- wurtzite GaN doped with 8.33% In on the cation sites, stress-free, one quasi-random Ga44In4N48 cell: LDA (remark: the same calculation in r2SCAN+rVV10 missed its lab check) ordinary component of the high-frequency dielectric tensor, E ⊥ c 5.84, high-frequency relative permittivity ε∞ along c 6.02
- hexagonal Al5W in P6_322, tungsten interstitial (W_i): r²SCAN (remark: a host atom left its site as it relaxed; may depend on the cell's size) relaxation volume in a 216-site supercell 26.9 Å3, distance from the point-defect atom to the closest aluminum atom 2.35 Å
- oxygen vacancy near the a-Al2O3/a-In3GaZn2O8 interface, 3.9 Å into the amorphous In3GaZn2O8 from interface 1, at a site bonded to 1 Ga + 2 In + 1 Zn: HSE (remark: one site in one model; a charge may be bound only by the small cell; this method missed its lab check) Fermi-contact term A_iso for In-115, atom of highest spin density, q = +1 4239.9 MHz
- Sc(C2H5)Br2 + H → ScBr2 + C2H6 reaction with all species adsorbed on Al/Sc-terminated Al3Sc(111): rev-vdW-DF2 (remark: this method missed its lab check; the saddle is only one stage's, and another may be higher; DFT didn't follow the whole path) reaction barrier referenced to the separately adsorbed reactants 0.72 eV
- cubic carbon in Fd-3m, carbon–carbon defect pair (C_i–C_i), charge +1, spin 1/2, about C2h symmetry, nucleus: C with 4 C at 1.41 to 1.60 Å, 1.98 Å from the atom with the most spin, mean of 2 alike: DD-PBE0 on HSE06 geometries A_iso(¹³C) 32.8 MHz, b(¹³C) (where A∥ = a + 2b) 2.75 MHz, Voronoi atomic spin population ρ 0.021 electrons
- reaction AsCl2(NCO)(g) + e⁻ → AsCl2⁺(g) + NCO(g) + 2e⁻: ωB97M-V//ωB97X-D3(BJ) (remark: not checked against measurements) thermochemical threshold at 0 K 11.83 eV
- CO adsorbed on Si(100)-(2×1), with one H on each dimer atom, coverage 0.85 per nm², intact: RPA@PBEsol//r2SCAN+rVV10 (remark: not checked against measurements; at best metastable, as a reacted form is lower in r2SCAN+rVV10) adsorption energy (negative if bound) -0.05 eV
- a free-standing (111) film of 5 cation layers cut from polar orthorhombic (Pca21) Hf0.5Zr0.5O2, polar axis c, Hf and Zr in alternate planes, in-plane lattice relaxed, with areas as cut, bare: r2SCAN on r2SCAN+rVV10 geometries (remark: not checked against measurements; includes the effect of the field from its faces' net charge) surface excess energy per unit area relative to the parent crystal, averaged over both sides 1.393 J/m², relative energy with the bulk monoclinic (P21/c) phase set to zero 449.3 meV per cation
- hexagonal ruthenium in P6_3/mmc, suspended (10-10)-oriented film, 0.94 nm in thickness,, 8 atomic layers, both faces Ru-terminated and cut 0.78 Å above the next layer, 300 K, current along [0001]: PBEsol + non-self-consistent spin-orbit coupling on rescaled r2SCAN geometries (remark: not checked against measurements; functionals differ widely on its moments) ballistic Landauer conductance per width 14.5 G₀/nm, ballistic conductance normalised to cross-sectional area 1.20 ×10¹⁵ S/m², per-area ballistic conductance ratio (G/A)/(G/A)_bulk 0.724, electrical conductivity normalized to the bulk value for the same constant relaxation time 0.372
- diamond-cubic Ge in Fd-3m, Cu on Ge's site, net spin 1 μB at charge -2 and 0 μB at charge -3: DD-r2SCAN + one-dimensional multiphonon theory with HSE06 coupling (remark: such values missed their lab check badly, and real capture can be far faster) electron capture cross-section σn at 300 K via direct multiphonon emission, defect charge q = -2 before capture 3.4e-18 cm²
- ZrO2(-111) (monoclinic, hydroxylated, bridging OH at 4.5 nm⁻²), surface Zr atom (bonded to 6 O, and to O of the adsorbate; 1.6 Å below the adsorbate-free surface's top heavy atom) beside the adsorbed product of the step OH* + MeSO3H → O3SMe* + H2O, coverage 0.75 per nm²: HSE06 ΔSCF on r2SCAN+rVV10 geometries (remark: its lab check passed, but had no case like this; its calibration, in a metal, may not carry over; the product may have lower forms; less sure for a transition metal in a compound) EB(Zr 3d5/2) (adsorbate-free surface E_vac = 0, calibrated to one experimental line) 185.85 eV
- gaseous SiH3CH2SiH2Me, name: 1,3-disilabutane: CCSD(T)//ωB97X-D3(BJ) VIE 10.81 eV, adiabatic IP 9.72 eV
- 2H-tungsten diselenide, tungsten vacancy (V_W), 2H polytype, at the measured lattice, charge 0, atom: Se with 2 W at 2.45 to 2.55 Å, 2.5 Å from the defect: HSE06 ΔSCF on r2SCAN geometries (remark: such values missed their lab check, which had only other elements; the ground state's spin is unsure) change in selenium 3d binding energy from its perfect-crystal value -0.97 eV
- amorphous In-Ga oxide (In:Ga = 1:1), O atom (of a hydroxyl; neighbours Ga at 1.89 Å (which has 4 O), In at 2.30 Å (6 O), In at 2.46 Å (5 O); H at 0.980 Å; 0.98 Å from the defect) at interstitial H (charge -1; as a hydroxyl; nearest metals Ga at 2.4 Å, In at 2.6 Å, In at 2.7 Å, Ga at 2.8 Å and Ga at 2.9 Å): HSE06 on r2SCAN geometries (remark: such values missed their lab check; a learned potential made the glass; the structure isn't a minimum in HSE06; metals trap two of the electrons, and in HSE06 such forms are almost never as stable as charge +1; includes a lasting rearrangement of the glass; the sign means little, as η is near 1) ¹⁷O quadrupole coupling C_Q (eQV_zz/h) -5.02 MHz, η (EFG) 0.93
- reaction CuO(dmap)* → CuO* + dmap* on Cu(111), dmap: 1-dimethylamino-2-propoxide: harmonic transition-state theory on RPBE//rev-vdW-DF2 log10 of the rate constant of the forward reaction in s⁻¹ at 200 °C 4.0, log10 of the rate constant of the forward reaction in s⁻¹ at 300 °C 5.6, log10 of the rate constant of the forward reaction in s⁻¹ at 400 °C 6.7, log10 of the reverse reaction rate per site in s⁻¹ at unit coverages and 300 °C 12.1
- O vacancy with added N near the interface of orthorhombic Hf0.5Zr0.5O2(100) on amorphous SiO2, 0.7 Å into the orthorhombic Hf0.5Zr0.5O2 from interface 1: HSE (remark: one site in one model; includes a wider rearrangement of the stack; not checked against measurements) passivation reaction energy (negative if exothermic) exchanging atoms with N2 molecules (Fermi level at mid-gap of orthorhombic Hf0.5Zr0.5O2) 2.55 eV, passivation reaction energy (negative if exothermic) from NH3, releasing 3/2 H2 (Fermi level at mid-gap of orthorhombic Hf0.5Zr0.5O2) 3.66 eV
- La-doped polar orthorhombic ZrO2 (Pca2₁) with La on 6.25% of cation sites and charge-compensating vacancies on 1.56% of O sites, (001) film at -2% biaxial strain, one quasi-random Zr30La2O63 cell, single domain, axis 1 the long one and 3 along the polarization as counted from fluorite: r2SCAN+rVV10 (remark: not checked against measurements) stress-form piezoelectric constant (e31) -1.20 C/m², stress-form piezoelectric constant (e32) -2.55 C/m², stress-form piezoelectric constant (e15) -0.04 C/m², stress-form piezoelectric constant (e24) 0.84 C/m²
- zinc-blende Si0.5Ge0.5, substitutional boron impurity at the germanium site (B_Ge), an ordered alloy, charge -1, Td symmetry, local vibrational mode: the highest of 2, 3-fold degenerate: r²SCAN proportion of the vibrational mode's kinetic energy localised on the boron of the defect 0.81, mode KE fraction on one Si at 2.10 Å from defect B (max. of 4 values) 0.05, kinetic energy fraction of the mode localized on the 2nd largest contributor of the 4 Si neighbors at 2.10 Å from the defect B 0.05, mode KE fraction on one Si at 2.10 Å from defect B (3rd highest of 4 values) 0.05, mode KE fraction on one Si at 2.10 Å from defect B (4th highest of 4 values) 0.05
- m-phase HfO2 (P21/c) containing scandium at 12.5% and niobium at 12.5% of all cations, stress-free, one quasi-random Hf24Sc4Nb4O64 cell: r²SCAN (remark: not checked against measurements) smallest of the three pseudocubic lattice parameters 5.090 Å, median of the three pseudocubic lattice parameters 5.161 Å, long-axis lattice parameter of the pseudocubic cell 5.276 Å
- monoclinic hafnium oxide in P2_1/c, fluorine–vacancy defect pair (F_O–V_O), on the O site with 4 Hf neighbours at a mean 2.20 Å and the O site with 3 Hf neighbours at a mean 2.08 Å, net spin 0 μB at charge +1 and 1 μB at charge 0: r²SCAN (remark: such values missed their lab check) ΔE_rel at q = +1, initial geometry q = 0 0.79 eV, Huang–Rhys factor in charge state +1, starting from the geometry of charge state 0 22, effective phonon energy ħΩ in charge state +1, along the +1/0 configuration coordinate 28 meV, effective phonon energy ħΩ in charge state 0, along the +1/0 configuration coordinate 26 meV
- amorphous Ta2O5 with 4.7 OH per nm², MoCl5 adsorbed on a full inhibitor layer of acetylacetone (enol) (bound by Hacac + OH* → C5H7O2* + H2O; 3.1 per nm²), 1.27 nm² cell: r2SCAN+rVV10 (remark: one patch of a glass that a learned potential made; the slab has a lower form) nearest-neighbor distance from the molecule's Mo to surface O 2.19 Å, z-position of the precursor Mo relative to the top heavy atom of the undisturbed layer -1.4 Å, net Bader charge of the adsorbed molecule -0.19 e
- gaseous TiCl4(NCMe), name: (acetonitrile)tetrachlorotitanium: binary-encounter-Bethe (BEB) theory on Hartree-Fock orbitals with an ωB97M-V threshold (remark: not checked against measurements; Hartree-Fock's electronic state may differ from DFT's) peak electron-impact total ionization cross section (TICS) 21.2 Å², electron ionization (EI) cross-section peak energy 74 eV
- gaseous As(SH)⁻, doublet, anion of: (sulfanyl)arsenic: ωB97X-D3(BJ) harm. freq. (mode 1/3, ascending) 367 cm^-1, harm. freq. (mode 2/3, ascending) 752 cm^-1, harm. freq. (mode 3/3, ascending) 2649 cm^-1
- ferroelectric LiTaO3 in R3c, Si on Ta's site, with the pure elements as reservoirs: rev-vdW-DF2 with HSE06 band edges (remark: not checked against measurements) defect formation energy at mid-gap 2.82 eV, favored charge state for the Fermi level at the gap center -1 e